Computed values

| Compound | Symmetry | Method | Result |
|---|---|---|---|
| YLu₃Sb₂Se₂ | Cm | DFT (r2SCAN) | average distance from the Se site to its 6 nearest neighbors 2.901 angstrom |
| MgCdO2 | Pmmn | DFT (PBEsol) | static dielectric constant 20.4 |